DFT results

We ran r2SCAN+rVV10 on PrNdCl3 [C2/m] and found that its effective hole mass parallel to b is 2.1 m₀, its hole mass 8° off the a-axis is 2.3 m₀ and its hole effective mass at 8° from the c* axis is 9.4 m₀.
We ran r2SCAN+U on ZnMnTi2O6 [R3] and found that its basal-plane hole effective mass is 6.3 m₀ and its c-axis hole mass mh,c is 4.6 m₀.
We ran r²SCAN on SrPdF6 [R-3] and found that its basal-plane hole effective mass is 6.7 m₀ and its c-axis hole mass mh,c is 6.2 m₀.
When olivine-type Mg2SnS4 is calculated with r²SCAN, the effective hole mass parallel to b is 1.5 m₀, the mh* along a is 1.5 m₀ and the c-axis hole mass mh,c is 2.6 m₀.
We ran r2SCAN+rVV10 on CsErHgS3 [Cmcm] and found that its mh* along a is 0.42 m₀, its c-axis hole mass mh,c is 1.6 m₀ and its effective hole mass parallel to b is 9.9 m₀.
We ran r2SCAN+U+rVV10 on Li2MnBr6 [R-3] and found that its basal-plane hole effective mass is 2.9 m₀ and its c-axis hole mass mh,c is 0.60 m₀.
When C12H8Cl2N2O4S [P-1] is calculated with r2SCAN+rVV10, the effective hole mass parallel to b is 7.3 m₀.
We ran r2SCAN+U on Na2NiFeF7 [Imma] and found that its mh* along a is 1.3 m₀.
We ran r2SCAN+rVV10 on Ba2SmInSe5 [Cmc21] and found that its effective hole mass parallel to b is 0.42 m₀, its mh* along a is 2.2 m₀ and its c-axis hole mass mh,c is 2.5 m₀.
When CrPSe2S2 [C2/m] is calculated with r2SCAN+rVV10, the effective hole mass parallel to b is 0.46 m₀ and the mh* along a is 1.3 m₀.
When LiTbS2 [R-3m] is calculated with r²SCAN, the basal-plane hole effective mass is 2.2 m₀ and the c-axis hole mass mh,c is 0.45 m₀.
We ran r²SCAN on Bi2OSe2 [Ibam] and found that its c-axis hole mass mh,c is 0.24 m₀, its mh* along a is 1.6 m₀ and its effective hole mass parallel to b is 4.8 m₀.
We ran r2SCAN+U on Sr3Co2O5Cl2 [Imm2] and found that its mh* along a is 0.62 m₀ and its c-axis hole mass mh,c is 2.1 m₀.
We ran r²SCAN on Cs2OsO2F4 [I4/mmm] and found that its basal-plane hole effective mass is 35 m₀.
We ran r2SCAN+rVV10 on C4H14Cl4HgN2 [P21/c] and found that its effective mass of holes at 8° to the c-axis is 1.3 m₀, its effective hole mass parallel to b is 1.5 m₀ and its hole effective mass at 8° from the normal to the bc plane is 4.4 m₀.
When AlNS2Cl6 [P21/m] is calculated with r2SCAN+rVV10, the effective hole mass parallel to b is 4.7 m₀, the hole mass 10° off the a-axis is 6.1 m₀ and the hole effective mass at 10° from the c* axis is 23 m₀.
When SrZrO3 [Pnma] is calculated with r²SCAN, the c-axis hole mass mh,c is 3.6 m₀, the effective hole mass parallel to b is 4.2 m₀ and the mh* along a is 4.8 m₀.
We ran r2SCAN+U on RbSn2MoF8 [P-1] and found that its effective mass of holes in a direction inclined at 4° to [110] is 13 m₀ and its hole effective mass at 6° from the c* axis is 25 m₀.
When Ca3TeSe2 [P-3m1] is calculated with r2SCAN+rVV10, the basal-plane hole effective mass is 0.57 m₀ and the c-axis hole mass mh,c is 1.8 m₀.
When SrAuF6 [C2/m] is calculated with r²SCAN, the hole effective mass at 13° from the c* axis is 4.1 m₀ and the effective hole mass parallel to b is 12 m₀.
When C11H10N2O5S [P-1] is calculated with r2SCAN+rVV10, the effective mass of holes at 8° to the c-axis is 5.1 m₀ and the effective mass of holes at 19° to the b-axis is 36 m₀.
When TlCdTeBr [P3m1] is calculated with r2SCAN+rVV10, the basal-plane hole effective mass is 1.3 m₀ and the c-axis hole mass mh,c is 0.53 m₀.
We ran r²SCAN on ZnTiN2 [I-42d] and found that its basal-plane hole effective mass is 1.0 m₀ and its c-axis hole mass mh,c is 1.4 m₀.
When YAgSnSe3 [Cmcm] is calculated with r²SCAN, the effective hole mass parallel to b is 0.56 m₀, the mh* along a is 0.92 m₀ and the c-axis hole mass mh,c is 4.2 m₀.